Computed values

When Al2C7N2Si7 in Cmc2_1 is calculated with hybrid DFT (HSE06), the calculated band gap is 3.32 eV.

We ran rev-vdW-DF2 on MgAl2S4 in R-3m and found that its density is 2.37 g/cm³ and its energy above competing phases is 42 meV/atom.

We ran the Boltzmann equation for a metal (r²SCAN, scaled by Ziman's formula, with PBEsol's spin-orbit correction) on AlMo2Tc3W in P4/mmm and found that its phonon-limited resistivity at 77 K by Ziman's formula in r2SCAN, with any correction for spin-orbit coupling is 2.52 μΩ cm.

When Cl6Ge3Te2 in P-3 (wavelength: 555, thickness: 200) is calculated with PBEsol, from the optical spectrum, the plasma energy of the free electrons is 1.76 eV.

We ran GW (G0W0 from r²SCAN) on Li2SiS3 in Cmc21 and found that its calculated band gap is 5.15 eV.

When HfO6P2 in P2_1 is calculated with hybrid DFT (HSE06), the calculated band gap is 6.46 eV.

When dititanium trioxide in Immm is calculated with r²SCAN+U, the bulk modulus is 186 GPa. As measured, Ti2O3 (R-3c) has a bulk modulus of 208 GPa.

We ran DFT (r2SCAN) on Hf4TaCuSn3 in P-31m and found that its magnetic moment is 0.00 μB per atom.

We ran r²SCAN+rVV10 on bismuth indate in R3c and found that its bulk modulus is 102 GPa.

When Li2Al2Ta2O9 in P-3c1 is calculated with DFT (r2SCAN), the magnetic moment is 0.00 μB per atom.

We ran DFT (r2SCAN) on a B6K3Nb2O18Ta(010) slab in Pmn2_1 and found that its surface energy is 0.40 J/m².

When Al4Bi2InSb3 in C2 is calculated with HSE06+D3, the magnetic moment is 0.00 μB per atom.

We ran DFT (r2SCAN) on monoclinic nickel diphosphide and found that its calculated band gap is 0.49 eV. Experiment gives it a band gap of 0.5 eV (monoclinic, polycrystal, thermal gap, extrapolated to 0 K, resistivity versus temperature).

When BiPbTe2 in R-3m is calculated with r²SCAN+rVV10, the magnetic moment is 0.00 μB per atom.

When GaMoO4 in I4_1md is calculated with r²SCAN+U, the formation energy is -2.03 eV per atom.

We ran HSE06+D3 on 1T-GeS2 in P-3m1 and found that its calculated least direct gap is 2.11 eV, its density is 4.04 g/cm³ and its energy above competing phases is 93 meV/atom. When GeS2 (orthorhombic, Fdd2) is measured, the density is 3.01 g/cm³.

When CaP2S4Y5 in P-3m1 is calculated with DFT (r2SCAN), the volume is 22.0 Å³ per atom.

We ran DFT (r2SCAN) on Ru3Sc2Zr in P-3m1 and found that its formation energy is -0.68 eV per atom.

We ran DFT (r2SCAN) on Cu3NiPd2O6 in Pmmm and found that its density is 6.89 g/cm³, its energy above competing phases is 52 meV/atom and its cohesive energy is 4.21 eV/atom.

When Al2C3TiV4 in R-3m is calculated with DFT (r2SCAN), the shear modulus is 146 GPa and the Young's modulus is 350 GPa.

When CrFeO3 in Pna2_1 is calculated with r²SCAN+U, the formation energy is -2.01 eV per atom.

When InV2O6 in P-1 is calculated with r²SCAN+U, the density is 5.04 g/cm³ and the energy above competing phases is 34 meV/atom.

We ran hybrid DFT (HSE06) on Al2BiP2S8SbTe in P1 and found that its calculated least direct gap is 0.80 eV.

When Br8ITl5 in I-4 is calculated with r²SCAN+rVV10, the volume is 33.6 Å³ per atom.